First-principles data

Calculations on the (001) surface of CoCu3Sn6 [P21/c] (13.7 Å film) with HSE06 yield an electronic DOS in a window of about ±0.2 eV centered on the Fermi energy of 0.350 states/eV per atom.

With WC, we obtain for SrCaSnO$_{4}$ [Cmcm, No. 63] (remark: doubtful: it includes the strain energy of another functional's geometry) a ΔH$_{f}$ of -2.45 eV per atom.

With PBEsol, we obtain for the (001) Ti$_{3}$Ga surface [Pmmn, No. 59] (thickness t = 10.2 Å) a work function φ of 3.98 eV.

Calculations on the (10-10) FeCo$_{5}$ surface [P-62m, No. 189] (thickness t = 7.4 Å) with LDA (remark: doubtful: it includes the strain energy of another functional's geometry) yield a surface formation energy of 3.51 J/m^2.

Calculations on the (010) Rb$_{2}$CuVS$_{4}$ surface [Fddd, No. 70] (thickness t = 16.6 Å) with HSE06 yield an average distance from each atom to its closest neighbor of 2.453 angstrom, a film thickness t from the outermost nuclear positions of 15.71 angstrom and a shortest interatomic distance d$_{min}$ of 2.127 angstrom.

With HSE06, we obtain for the (110) surface of Sr3YZn4 [P4/mmm] (10.6 Å film) (remark: doubtful: it includes the strain energy of another functional's geometry) a surface formation energy of 0.63 J/m^2.

With vdW-DF-C09, we obtain for the (010) LaPd$_{2}$Sn$_{2}$ surface [C2/m, No. 12] (thickness t = 10.2 Å) a surface formation energy of 1.46 J/m^2.

Calculations on V$_{8}$Ni$_{7}$Rh [Imm2, No. 44] with PET-OMat-S (machine-learned potential) yield a largest normal-mode wavenumber at the simulation cell's Brillouin-zone center of 308.8 cm⁻¹.

Calculations on the (010) Mg$_{6}$InGa$_{5}$ surface [C2/m, No. 12] (thickness t = 6.4 Å) with r2SCAN yield an electronic DOS in a window of about ±0.2 eV centered on the Fermi energy of 0.452 states/eV per atom.

With HISS, we obtain for the (100) BaRuIrGe$_{2}$ surface [I-4m2, No. 119] (thickness t = 8.5 Å) a calculated band gap E$_{g}$ of 0.24 eV.

Calculations on the neutral $\mathrm{V_{Au}}$ defect (11-fold site) in Ni$_{2}$AuIn$_{2}$ [P3m1, No. 156] (calculated in a cell of 30 atoms) with HSE06 yield an electronic DOS in a window of about ±0.4 eV centered on the Fermi energy of 0.417 states/eV per atom.

Calculations on the $\mathrm{O_{Se}}$ defect in 1T-titanium diselenide [P-3m1, No. 164] (1/18 substitution) with HSE06+D3(BJ) (remark: doubtful: the average over energy may be far from the value at the Fermi level itself, and can even change the other way) yield an electronic DOS in a window of about ±0.4 eV centered on the Fermi energy of 0.115 states/eV per atom.

Calculations on Sn substituting for Al in AlBiS2 [C2/m] (1 in 8) with OFR2 yield an electronic DOS in a window of about ±0.4 eV centered on the Fermi energy of 0.122 states/eV per atom.

Calculations on Hf$_{5}$Co$_{4}$Zn [P4/mmm, No. 123] with MACE-MPA-0 (machine-learned potential) yield a ΔH$_{f}$ of -0.35 eV per atom.

With r2SCAN+SOC, we obtain for the $\mathrm{Au_{Rh}}$ defect (site 2 of 2) in HfNbRh$_{6}$ [P-6m2, No. 187] (1/18 substitution) a ΔE$_{sub}$ of 0.31 eV.

With HSE06, we obtain for the $\mathrm{Sb_{Cr}}$ defect in WCrMn$_{4}$ [F-43m, No. 216] (1/4 substitution) an electronic DOS in a window of about ±0.4 eV centered on the Fermi energy of 0.863 states/eV per atom.